r²SCAN+rVV10 run on hydroxylated (101) face of α-cristobalite SiO2 with 4.9 OH nm⁻² present as single silanols, band of the O-H stretch of OH bonded to Hf and Zr (one mode per cell) at the reacting site after the step Zr-O-H* + HfCl4 → Zr-O-HfCl3* + HCl (earlier: ZrCl4 binds at O-H and loses Cl as HCl, then H2O replaces the grafted group's Cl with OH, releasing HCl (three times)), simulation cell of 1.6 nm² (remark: not checked against measurements; the product may have lower forms) finished: infrared intensity (per cell, field normal to the surface) = 1.9 km/mol
PBEsol run on Si(100)-(2×1):H,NH2 (one of each per dimer, NH2 at the same end of every dimer in a row), band of the Hf-N stretch of N bonded to two C and Hf (mixed with the motion of the slab's own bonds; the lower in wavenumber of 2 such; one mode per cell) at the reacting site after the step N-H* + Hf(NEtMe)4 → N-Hf(NEtMe)3* + HNEtMe, simulation cell of 1.2 nm² (remark: not checked against measurements; the product may have lower forms; less sure, as it couples to atoms that were held; rough, from few k-points) finished: infrared intensity (per cell, summed over both in-plane directions) = 5.4 km/mol
rev-vdW-DF2 run on amorphous InGaZnO4 with 6.9 OH/nm², band of the bend of OH bonded to two Zn (mixed with the bend of OH bonded to Ga and In; the lower in wavenumber of 2 such; one mode per cell) at the reacting site before the step O-H* + O-SiH2(NEt2)* → (O)2SiH2* + HNEt2 (earlier: SiH2(NEt2)2 binds at O-H and loses NEt2 as HNEt2), simulation cell of 1.2 nm² (remark: not checked against measurements; one small patch, and a learned potential made the glass) finished: infrared intensity (per cell, field normal to the surface) = 0.0 km/mol
rev-vdW-DF2 run on bare (0001) surface of β-Si3N4, band of the rock of CH3 bonded to two Si (mixed with the umbrella of CH3 bonded to two Si; one mode per cell) at the reacting site after the step SiMe3(NMe2) → SiMe3* + NMe2*, simulation cell of 1.5 nm² (remark: not checked against measurements; the product may have lower forms) finished: infrared intensity (per cell, field normal to the surface) = 0.1 km/mol